DFT results

crystal  symmetry  system  method  result
cubic perovskite KMnF3  Pm-3m  (210) surface, ending in half a plane of KF over MnF2  r2SCAN+U  outward relaxation of surface F atoms relative to the slab center -0.28 angstrom; outward relaxation of surface K atoms relative to the slab center -0.31 angstrom
K2AuBi  Cmcm, No. 63  (110)-oriented surface, K-terminated, with Bi beneath  r2SCAN+rVV10  outward relaxation of surface K atoms relative to the slab center -0.47 angstrom
NaSr3NbO6  R-3c, No. 167  (01-12)-oriented surface, terminated by a half-occupied layer of NaSr, with O beneath  DFT-r2SCAN  outward relaxation of surface Na atoms relative to the slab center 0.02 angstrom; outward relaxation of surface Sr atoms relative to the slab center -0.32 angstrom
rokühnite (FeCl2·2H2O)  -  (010)-oriented surface, terminated by 2 H, with O and FeCl2 beneath  r2SCAN+U+rVV10  outward relaxation of surface H atoms relative to the slab center -0.48 angstrom
Heusler Ni2MnGe  Fm-3m, No. 225  (111)-oriented surface, terminated by a half-occupied layer of Mn, with Ni beneath  DFT-r2SCAN  outward relaxation of surface Mn atoms relative to the slab center -0.06 angstrom
MgAu2F8  P2_1/c, No. 14  (010)-oriented surface, F-terminated, with AuF2 (out of AuF3), F (out of AuF3) and Mg beneath  DFT-r2SCAN  outward relaxation of surface F atoms relative to the slab center -0.16 angstrom
Zr2TiC3  P-3m1, No. 164  (10-12)-oriented surface, Zr2TiC3-terminated, with Zr2TiC3 beneath  DFT-r2SCAN  outward relaxation of surface Zr atoms relative to the slab center -0.03 angstrom; outward relaxation of surface Ti atoms relative to the slab center -0.20 angstrom
IrF5 (iridium pentafluoride)  C2/c, No. 15  (100)-oriented surface, F-terminated, with F and IrF beneath  r2SCAN+rVV10  outward relaxation of surface F atoms relative to the slab center 0.00 angstrom
LuBiO4  C2/c  (110) surface, ending in O over Bi  DFT-r2SCAN  outward relaxation of surface O atoms relative to the slab center -0.70 angstrom
pyrite-type PtP2  Pa-3  (100) surface, ending in P over Pt  DFT-r2SCAN  outward relaxation of surface P atoms relative to the slab center -0.07 angstrom
MgGa5O8  F-43m, No. 216  (310)-oriented surface, terminated by a half-occupied layer of Ga2O4, with 2 O beneath  DFT-r2SCAN  outward relaxation of surface Ga atoms relative to the slab center -0.35 angstrom
CsYMo2O8  P2/c, No. 13  (101)-oriented surface, O-terminated, with O and 2 O beneath  DFT-r2SCAN  outward relaxation of surface O atoms relative to the slab center 0.41 angstrom
Heusler Pd2HfIn  -  (110)-oriented surface, Pd2HfIn-terminated, with Pd2HfIn beneath  DFT-r2SCAN  outward relaxation of surface Pd atoms relative to the slab center -0.12 angstrom; outward relaxation of surface Hf atoms relative to the slab center -0.07 angstrom; outward relaxation of surface In atoms relative to the slab center 0.14 angstrom
TaCr2  Fd-3m, No. 227  (110)-oriented surface, terminated by a half-occupied layer of Cr, with TaCr beneath  DFT-r2SCAN  outward relaxation of surface Cr atoms relative to the slab center -0.25 angstrom
AgCuIn2S4  I-42m  (102) surface, ending in S over AgCuIn2S2  DFT-r2SCAN  outward relaxation of surface S atoms relative to the slab center -0.03 angstrom
calcite-type indium borate  -  (10-17)-oriented surface, terminated by a half-occupied layer of InO2, with BO beneath  DFT-r2SCAN  outward relaxation of surface In atoms relative to the slab center -0.63 angstrom; outward relaxation of surface O atoms relative to the slab center -0.03 angstrom
Cs3SmP2S8  P2_1/c, No. 14  (001)-oriented surface, Cs-terminated, with S beneath  r2SCAN+rVV10  outward relaxation of surface Cs atoms relative to the slab center -0.09 angstrom
Sc4SeS5  C2/m, No. 12  (001)-oriented surface, terminated by a half-occupied layer of S, with S and Sc beneath  DFT-r2SCAN  outward relaxation of surface S atoms relative to the slab center -0.18 angstrom
Nb3Ga2  P4/mbm, No. 127  (100)-oriented surface, terminated by a half-occupied layer of Nb, with Ga beneath  DFT-r2SCAN  outward relaxation of surface Nb atoms relative to the slab center -0.26 angstrom
Fe(IO3)3  P63  (10-10) surface, ending in O over O, I and O  DFT-r2SCAN  outward relaxation of surface O atoms relative to the slab center 0.49 angstrom
Zr5Al4  P6_3/mcm, No. 193  (10-11)-oriented surface, terminated by a half-occupied layer of ZrAl, with Zr beneath  DFT-r2SCAN  outward relaxation of surface Al atoms relative to the slab center -0.20 angstrom; outward relaxation of surface Zr atoms relative to the slab center -0.36 angstrom
GeS (germanium monosulfide)  Pmma, No. 51  (001)-oriented surface, S-terminated, with Ge beneath  r2SCAN+rVV10  outward relaxation of surface S atoms relative to the slab center 0.01 angstrom
β-lithium ammonium sulfate  Pna2_1, No. 33  (110)-oriented surface, O-terminated, with 2 H beneath  DFT-r2SCAN  outward relaxation of surface O atoms relative to the slab center -0.27 angstrom
Rh2IrGa3  P4/mmm, No. 123  (100)-oriented surface, terminated by a half-occupied layer of Ga, with Rh2Ir beneath  DFT-r2SCAN  outward relaxation of surface Ga atoms relative to the slab center -0.24 angstrom
Cs4MnAs2S8  P-1  (001) surface, ending in Cs over MnS  r2SCAN+rVV10  outward relaxation of surface Cs atoms relative to the slab center -0.13 angstrom
C54 titanium disilicide  -  (010)-oriented surface, Si-terminated, with Ti beneath  DFT-r2SCAN  outward relaxation of surface Si atoms relative to the slab center -0.19 angstrom
Y4GeS3  I4/mmm, No. 139  (101)-oriented surface, terminated by a half-occupied layer of YS, with YS and YGe beneath  DFT-r2SCAN  outward relaxation of surface Y atoms relative to the slab center -0.19 angstrom; outward relaxation of surface S atoms relative to the slab center 0.09 angstrom
La5Si2Bi2  Cmce, No. 64  (100)-oriented surface, Bi-terminated, with 2 La beneath  r2SCAN+rVV10  outward relaxation of surface Bi atoms relative to the slab center -0.05 angstrom
Ba5Nb2O10  Cmc2_1, No. 36  (110)-oriented surface, terminated by a half-occupied layer of Ba4O2, with O beneath  DFT-r2SCAN  outward relaxation of surface O atoms relative to the slab center -0.05 angstrom
BaSrTa2O7  Immm, No. 71  (001)-oriented surface, Ba-terminated, with 2 O beneath  DFT-r2SCAN  outward relaxation of surface Ba atoms relative to the slab center -0.54 angstrom
orthorhombic Ni4Nb2O9  Pbcn, No. 60  (001)-oriented surface, terminated by a half-occupied layer of Ni, with O, O, O, Nb, Ni, 3 O, Ni, Nb, O, O, O and 2 Ni beneath  r2SCAN+U  outward relaxation of surface Ni atoms relative to the slab center -0.51 angstrom
TbAg2Si2  I4/mmm, No. 139  (001)-oriented surface, terminated by a half-occupied layer of Ag, with Si beneath  DFT-r2SCAN  outward relaxation of surface Ag atoms relative to the slab center -0.48 angstrom